Computed values

| crystal | symmetry | theory | G_VRH [GPa] | polycrystalline Young's modulus (Hill) [GPa] | elastic stiffness c11 [GPa] | elastic stiffness c12 [GPa] | elastic stiffness c13 [GPa] | elastic stiffness c33 [GPa] |
|---|---|---|---|---|---|---|---|---|
| Bi₂MgO₆ | P3̄1m | vdW-DF-C09 | 45.00 | 117.8 | 201.7 | 106.6 | 70.58 | 102.4 |